Simulation summary

Task: estimate the RPBE//rev-vdW-DF2 result for the reaction Co(Me-amd)* + O* → Co(CH3NC(CH3)NCH2)* + OH* on Co(0001) (Me-amd: N,N'-dimethylacetamidinate).
Answer: reaction barrier referenced to the separately adsorbed reactants 1.62 eV

Q: What does transition-state theory on rev-vdW-DF2//r²SCAN+rVV10 give for the reaction HfCpCl3 → Hf(C5H5)Cl2* + Cl* (HfCpCl3 = trichloro(cyclopentadienyl)hafnium) on non-crystalline TiO2 with 4.1 surface OH groups per square nanometer (1.46 nm² slab cell, gas phase at 10 Pa) (remark: this method missed its lab check on sticking probabilities; one patch of a glass that a learned potential made; the product can fall back, so it assumes a further step that takes 1 s; the product is barely a minimum; the saddle may be that of another motion)?
A: The log10 of the site-normalised net rate (s⁻¹) at 150 °C, parallel reactions not considered is -3.6, the log10 of the site-normalised net rate (s⁻¹) at 250 °C, parallel reactions not considered is -5.2, the log10 of the site-normalised net rate (s⁻¹) at 350 °C, parallel reactions not considered is -6.7 and the log10 of the site-normalised net rate (s⁻¹) at 450 °C, parallel reactions not considered is -7.8.

Q: What does LC-ωPBE-D3(BJ)/SMD//B3LYP-D4 with no outer waters and a literature proton hydration energy give for the aqueous equilibrium [Cu(SO4)(H2O)3]⁻ ⇌ [Cu(SO4)(OH)]²⁻ + 2 H2O + H⁺ (ligand, in any protonation state: sulfate) (remark: the same calculation in ωB97M-V/SMD missed its lab check; the method's mean absolute error on like measurements is 4.1 log units)?
A: The pKa value at 25 °C is 7.9.

Task: estimate the r2SCAN result for nitrogen substituting for oxygen in amorphous gallium zinc oxide with Ga:Zn = 1:2 (first shell of the O site before the defect is introduced: Ga at 1.85 Å, Zn at 1.97, 2.02 and 2.12 Å) (remark: a learned potential made the glass; not checked against measurements, and a related check on crystals missed; a single hole may be bound too weakly; one site in one model).
Answer: correlation energy U 1.10 eV

Q: What does a collision-limit estimate on CCSD(T)//PBE0-D3(BJ) give for the gas-phase reaction Mo(CO)5(thf) → Mo(CO)5 + THF (thf: tetrahydrofuran) (remark: not checked against measurements)?
A: The log₁₀ of the upper-bound high-pressure-limit rate coefficient in s⁻¹ at 200 °C is 6.1, the log₁₀ of the upper-bound high-pressure-limit rate coefficient in s⁻¹ at 300 °C is 8.3 and the log₁₀ of the upper-bound high-pressure-limit rate coefficient in s⁻¹ at 400 °C is 9.8.

Q: What does PBEsol ΔSCF on r²SCAN+rVV10 geometries give for an O atom (bonded to C) of intact adsorbed CO2 on O(2×2)/Ru(0001) surface with hcp-site O at 1/4 ML coverage (adsorption density 0.99 nm⁻²)?
A: The Fermi-referenced O 1s XPS binding energy calibrated to a single measured peak is 533.95 eV.

Task: estimate the r2SCAN result for Zn on Si's site next to interstitial Na in diamond cubic Si in Fd-3m (in its lowest form at each charge).
Answer: lowest principal elastic dipole moment at charge 0 (positive sign: defect expands the lattice) 5.2 eV, intermediate eigenvalue of the elastic dipole tensor in charge state 0 (positive for lattice expansion) 11.8 eV and maximum eigenvalue of the elastic dipole tensor Pij for q = 0 (positive = expansive) 12.4 eV

Task: estimate the PBE0-D3(BJ) result for the gas-phase reaction W((CH3)3CN)2(N(CH3)2)2 → WH((CH3)3CN)2(N(CH3)2) + CH3NCH2.
Answer: magnitude of the imaginary vibrational wavenumber at the saddle point 173 1/cm, breaking C-H bond distance at the TS 1.93 Å, breaking W-N bond distance at the TS 2.351 Å and forming W-H bond distance at the TS 1.825 Å

Task: estimate the optB88-vdW//rev-vdW-DF2 result for the elementary step CH3N(CH)CH2CH2N(CH2)CH3* → CH3N(C)CH2CH2N(CH2)CH3* + H* at the Al/Co-terminated (110) surface of CoAl (remark: not checked against measurements).
Answer: ΔEr (each adsorbed species calculated separately) -1.35 eV

Task: estimate the PBEsol ΔSCF on r²SCAN+rVV10 geometries result for an N atom (in C12H31N4W; bonded to C and W; N-C 1.45 Å, N-W 1.76 Å) of reacted W(NtBu)2(NMe2)2 (turned into C12H31N4W (with H from the slab, on O)) on (0001)-oriented crystalline SiO2 (α-quartz) with 9.7 geminal surface hydroxyls per nm² (adsorption density 0.70 nm⁻²) (remark: not checked against measurements; other products may be lower).
Answer: core-level N 1s binding-energy shift (relative to N bonded to C and W in gaseous W(NtBu)2(NMe2)2) 0.53 eV

Task: estimate the r²SCAN+rVV10 result for the removal of one surface atom as SiF(g) on F-substituted 4H-SiC(0001):OH (initially one OH per top-layer Si, 12.2 OH nm⁻² replaced) (0.98 nm² supercell) (remark: not checked against measurements; a rebuilt layer, which a real surface needn't reach; an upper bound; on the hexagonally stacked one of this polytype's two terraces; the starting surface has a lower form).
Answer: E_removal (easiest site found, any ligands from the surface) 9.62 eV

Task: estimate the binary-encounter-Bethe (BEB) theory on Hartree-Fock orbitals with an ωB97M-V threshold result for gaseous Ag(PF3) (name: (trifluorophosphine)silver) (remark: not checked against measurements; Hartree-Fock's electronic state may differ from DFT's).
Answer: ionization rate constant Kiz for Maxwellian electrons at Te = 2 eV 9e-16 m³/s, ionization rate constant Kiz for Maxwellian electrons at Te = 3 eV 3.9e-15 m³/s, ionization rate constant Kiz for Maxwellian electrons at Te = 5 eV 1.6e-14 m³/s and ionization rate constant Kiz for Maxwellian electrons at Te = 10 eV 6.8e-14 m³/s

Task: estimate the r2SCAN result for a Ga atom (bonded to 4 O; 3.65 Å from the defect) at interstitial H (charge -1; as H on metal; nearest metals Zn at 1.7 Å, Zn at 1.8 Å, Zn at 3.5 Å, Ga at 3.6 Å and In at 3.7 Å) in low-density a-InGaZnO4 model with ρ = 5.24 g·cm⁻³ (remark: not checked against measurements; a learned potential made the glass; usually not the lowest form at this charge; includes a lasting rearrangement of the glass; without the cell's charged background, about 0.2 eV higher per unit of positive charge; with the core hole its sign may differ).
Answer: initial-state contribution to the Ga 1s binding energy shift from the average over Ga atoms in the defect-free film -0.10 eV and initial-state ΔBE(Ga 1s) vs. the same atom without the defect -0.16 eV

Task: estimate the ωB97M-V//ωB97X-D3(BJ) result for the gas-phase dissociative ionization e⁻ + GaCl(OiPr) → GaCl⁺ + OiPr + 2 e⁻ (remark: not checked against measurements).
Answer: thermodynamic threshold energy at 0 K 11.37 eV

Q: What does RPBE give for S-for-Si substitution at the (103)[010] symmetric tilt grain boundary in MoSi2 with the C11b structure (1 solute atom per 0.99 nm²) (remark: not checked against measurements)?
A: The solute binding energy at the most stable site relative to a substitutional site in bulk MoSi2, negative if bound is -0.39 eV.

Q: What does r2SCAN give for an O atom (bonded to 1 In and 2 Zn; to 1 In and 3 Zn without the defect; 3.76 Å from the defect) at interstitial H (charge +1; as a hydroxyl; nearest metals Zn at 2.5 Å, In at 2.6 Å, Ga at 2.7 Å, In at 2.8 Å and Zn at 2.9 Å) in amorphous InGaZnO_x (In/Ga/Zn molar ratio 1/1/4) (remark: not checked against measurements; a learned potential made the glass; without the cell's charged background, about 0.2 eV higher per unit of positive charge; with the core hole its sign may differ)?
A: The initial-state contribution to the O 1s binding energy shift from the average over O atoms in the defect-free film is -0.36 eV and the initial-state ΔBE(O 1s) vs. the same atom without the defect is 0.13 eV.

Q: What does r²SCAN-D4/SMD//B3LYP-D4 with no outer waters give for the aqueous conversion of [Zn(C2H7NO)(H2O)4]²⁺ (octahedral, singlet, ligand bound by 1 alcohol OH and 1 amine N, protonated at coordinated alcohol O) to [Zn(C2H7NO)(H2O)3]²⁺ (trigonal bipyramidal, singlet, ligand bound by 1 alcohol OH and 1 amine N, protonated at coordinated alcohol O) (balanced by liquid water; ligand, in any protonation state: ethanolamine) (remark: not checked against measurements)?
A: The ΔG⦵ at 25 °C is 12.2 kJ mol⁻¹.

Task: estimate the scalar-relativistic r²SCAN result for a pair of neutral Ar and Zn atoms in vacuum (lowest-energy electronic state found).
Answer: ε_HOMO(R = 0.5 Å) -3.12 eV, ε_HOMO(R = 0.6 Å) -2.66 eV, ε_HOMO(R = 0.7 Å) -3.24 eV, ε_HOMO(R = 0.8 Å) -3.80 eV, ε_HOMO(R = 0.9 Å) -3.99 eV and ε_HOMO(R = 1 Å) -4.02 eV

Q: What does ωB97M-V//ωB97X-D3(BJ) give for CH3CHF2 → CH3CHF + F (gas phase) (parent molecule: 1,1-difluoroethane) (remark: not checked against measurements)?
A: The BDE(0 K) is 5.19 eV.

Q: What does ωB97X-D3(BJ) give for the gas-phase ligand exchange HfCl4 + BH3 → HfHCl3 + BH2Cl?
A: The distance between the newly bonded Hf and H atoms in the first product is 1.83 Å, the MBO of the newly formed Hf–H bond in product 1 is 0.98 and the partial atomic charge (Hirshfeld) on Hf in product 1 is 0.66 e.

Task: estimate the r2SCAN result for titanium segregated at the Mo(001)∥TiN(001) coincidence interface (optimal segregation site, A = 0.79 nm² per solute, coincidence lattice of 8:9 surface meshes, azimuthal rotation 45°, TiN strained by -0.7% and -0.7%) (remark: an idealized interface, with no sites tried inside the TiN).
Answer: d_min(Ti-N) at the Ti solute 2.30 Å, d_min(Ti-Mo) at the Ti solute 2.82 Å, minimum Ti-Ti distance from the solute 3.15 Å, Ti solute charge from Bader analysis 1.31 e, magnetic moment of the Ti solute (Hirshfeld) 0.00 μ_B and Voronoi volume of the Ti solute 18.0 Å3

Q: What does scalar-relativistic r²SCAN give for a pair of neutral Ni and Kr atoms in vacuum (lowest state found, E(AB) − E(A) − E(B)) (remark: not checked against measurements)?
A: The potential energy of interaction with the atoms 2 Å apart is 1.046 eV, the potential energy of interaction with the atoms 2.2 Å apart is 0.402 eV, the potential energy of interaction with the atoms 2.4 Å apart is 0.138 eV, the potential energy of interaction with the atoms 2.6 Å apart is 0.042 eV and the potential energy of interaction with the atoms 2.8 Å apart is 0.005 eV.

Task: estimate the rev-vdW-DF2//r²SCAN+rVV10 result for XeF2 on the hydroxylated (0001) face of alpha-phase Al2O3 bearing 15.3 bridging OH nm⁻² (adsorbed without dissociation, 0.73/nm²) (remark: not checked against measurements).
Answer: E_ads (negative for stable adsorption) -0.49 eV

Task: estimate the transition-state theory on r²SCAN+rVV10 result for the reaction C2H3O2* → CH3* + CO2 at a full inhibitor layer of acetic acid (bound by AcOH → C2H3O2* + ½ H2; 7.4 per nm²) on clean (110) facet of W (surface cell area 1.48 nm²) (remark: this method missed its lab check on layers' densities and losses; a higher saddle may lie on the way; with estimated vibrations).
Answer: Arrhenius activation energy in the forward direction at 250 °C 3.21 eV, log₁₀(Af/s⁻¹) at 250 °C 13.3, log10 of the forward rate constant in s⁻¹ at 250 °C -17.6 and log10(k_rev/s⁻¹) at 250 °C 10.0